First-principles data

MnI2 [C2/m] was studied in r2SCAN+rVV10, where its magnetic moment equals 0.0 μB per atom.